Computed values

reaction Mo(EtCp)* + O* → Mo* + cyclo[C(CH2CH3)(O)CHCHCHCH]* on Mo(110) by rev-vdW-DF2 (remark: a lower path, on which other bonds change too, may exist) -> length of the breaking Mo-C bond in the transition state 3.10 Å, dTS(C-O), forming bond 1.80 Å, absolute value of the transition-state imaginary frequency, frozen slab 413 1/cm, net adsorbate charge at the transition state from Bader analysis -1.81 e, zero-point vibrational energy correction to the forward reaction barrier 0.02 eV